Calculated properties

α-cristobalite GeO₂ | hybrid DFT (HSE06) | lowest optical phonon frequency at Γ (imaginary shown as negative): 62.07 cm^-1
CdZn4SSe4 in I-4m2 | DFT (r2SCAN) | electron effective mass: 0.13 m₀
Zr₂Ge in I4/mcm | hybrid DFT (HSE06) | E_f: -0.84 eV atom⁻¹
A15 Ti3Ir in Pm-3n | HISS | DOS within ~0.4 eV of E_F: 0.781 states/eV per atom
Cd₃Hg₂S₄Se in R3m, (0001) biaxial strain, ε_∥ = +3%, ε_⊥ = 0 | DFT (r2SCAN) | strain energy: 18.16 meV atom⁻¹ | average in-plane stress (σ_xx + σ_yy)/2 (tensile > 0): 3.455 GPa
AlY₄Mg₃ in P4/mmm | optB86b-vdW | DOS within ~0.2 eV of E_F: 0.968 states/eV per atom
Al₄P₃As in I-42m, -1.2% uniaxial deformation along [001] | DFT (r2SCAN) | strain averaged over the two transverse directions: 0.399 %
BaRuAs in P4/nmm | DFT-PBEsol | bulk modulus: 30 GPa
Al₄Ni₃Fe in P4/mmm, (100) plane strained biaxially by -1.2% | DFT (LDA) | DOS within ~0.2 eV of E_F: 0.611 states/eV per atom
Ga₂SrBa₂AsP₃ in Cm | hybrid DFT (HSE06) (remark: doubtful) | hole effective mass (harmonic mean over directions): 0.329 m₀
Ba2RuTlO6 in Fm-3m, on the lattice of Ba2RuAlO6 | DFT (LDA) | maximum local spin moment: 1.661 μ_B
Ir₃Ti₂Ca in P4/mmm | SCAN+rVV10 | average volume per atom: 16.0 Å3/atom